Simulation summary

Task: estimate the LAK on r²SCAN geometries result for beryllium-doped GaP (F-43m) with a dopant concentration of 3.9×10²⁰ atoms/cm³ (1.56% of the gallium replaced) (periodic dopants in the neutral charge state, lattice vectors of the r2SCAN-relaxed undoped host, spin-orbit effects omitted) (remark: not checked against measurements).
Answer: hole–dopant coupling strength (RMS matrix element × cell volume, Δk = 0.50 Å⁻¹, 0.20 eV from the VBM) 22 eV Å³

Q: What does TASK on r²SCAN geometries give for GaAlAs2 (P-4m2) with C on 1.56% of the As sites (3.4×10²⁰ cm⁻³) (ordered alloy, periodic array of neutral dopants, at the undoped r2SCAN lattice, no spin-orbit coupling) (remark: not checked against measurements)?
A: The hole–dopant coupling strength (RMS matrix element × cell volume, Δk = 0.48 Å⁻¹, 0.17 eV from the VBM) is 9 eV Å³.

Q: What does LAK on r²SCAN geometries give for BAs (F-43m) with C on 6.25% of the As sites (2.3×10²¹ cm⁻³) (periodic array of neutral dopants, at the undoped r2SCAN lattice, no spin-orbit coupling) (remark: not checked against measurements)?
A: The hole–dopant coupling strength (RMS matrix element × cell volume, Δk = 0.93 Å⁻¹, 0.52 eV from the VBM) is 24 eV Å³.

Task: estimate the TASK on r²SCAN geometries result for arsenic-doped CdTe (F-43m) with a dopant concentration of 9.0×10²⁰ atoms/cm³ (6.25% of the tellurium replaced) (without spin-orbit coupling, r2SCAN+rVV10 cell size and shape kept as before doping, periodically spaced neutral dopants) (remark: not checked against measurements).
Answer: hole–dopant coupling strength (RMS matrix element × cell volume, Δk = 0.68 Å⁻¹, 0.19 eV from the VBM) 110 eV Å³

Task: estimate the TASK on r²SCAN geometries result for zinc-doped AlAs (F-43m) with a dopant concentration of 6.8×10²⁰ atoms/cm³ (3.12% of the aluminum replaced) (periodic dopants in the neutral charge state, lattice vectors of the r2SCAN-relaxed undoped host, spin-orbit effects omitted) (remark: not checked against measurements).
Answer: hole–dopant coupling strength (RMS matrix element × cell volume, Δk = 0.55 Å⁻¹, 0.17 eV from the VBM) 71 eV Å³

Q: What does r2SCAN give for zinc-doped InSb (F-43m) with a dopant concentration of 2.3×10²⁰ atoms/cm³ (1.56% of the indium replaced) (without spin-orbit coupling, r2SCAN+rVV10 cell size and shape kept as before doping, periodically spaced neutral dopants) (remark: not checked against measurements)?
A: The hole–dopant coupling strength (RMS matrix element × cell volume, Δk = 0.42 Å⁻¹, 0.18 eV from the VBM) is 39 eV Å³.

Q: What does TASK on r²SCAN geometries give for 4H-SiC (space group P6₃mc) with 0.781% of the C atoms replaced by In (3.8×10²⁰ cm⁻³) (periodic neutral impurity centers of 3m symmetry, hexagonal site with a first shell of 4 Si, pristine r2SCAN lattice vectors, non-SOC calculation) (remark: not checked against measurements; another form is close in energy, and other methods may prefer it)?
A: The hole–dopant coupling strength (RMS matrix element × cell volume, Δk = 0.31 Å⁻¹, 0.06 eV from the VBM) is 77 eV Å³.

Q: What does TASK on r²SCAN geometries give for ZnTe (F-43m) with P on 3.12% of the Te sites (5.6×10²⁰ cm⁻³) (periodic array of neutral dopants, at the undoped r2SCAN+rVV10 lattice, no spin-orbit coupling) (remark: not checked against measurements)?
A: The hole–dopant coupling strength (RMS matrix element × cell volume, Δk = 0.52 Å⁻¹, 0.21 eV from the VBM) is 34 eV Å³.

Task: estimate the r2SCAN result for 4H-SiC (space group P6₃mc) with 1.56% of the C atoms replaced by Tl (7.6×10²⁰ cm⁻³) (periodic neutral impurity centers of 3m symmetry, hexagonal site with a first shell of 4 Si, pristine r2SCAN lattice vectors, non-SOC calculation) (remark: not checked against measurements; another form is close in energy, and other methods may prefer it).
Answer: hole–dopant coupling strength (RMS matrix element × cell volume, Δk = 0.59 Å⁻¹, 0.14 eV from the VBM) 110 eV Å³

Task: estimate the r2SCAN result for c-BN:Mg (F-43m) with Mg_B on 6.25% of B sites, 5.3×10²¹ cm⁻³ (periodic dopants in the neutral charge state, lattice vectors of the r2SCAN-relaxed undoped host, spin-orbit effects omitted) (remark: not checked against measurements).
Answer: hole–dopant coupling strength (RMS matrix element × cell volume, Δk = 1.23 Å⁻¹, 0.47 eV from the VBM) 62 eV Å³

Q: What does TASK on r²SCAN geometries give for cadmium-doped GaP (F-43m) with a dopant concentration of 7.7×10²⁰ atoms/cm³ (3.12% of the gallium replaced) (periodic dopants in the neutral charge state, lattice vectors of the r2SCAN-relaxed undoped host, spin-orbit effects omitted) (remark: not checked against measurements)?
A: The hole–dopant coupling strength (RMS matrix element × cell volume, Δk = 0.58 Å⁻¹, 0.27 eV from the VBM) is 87 eV Å³.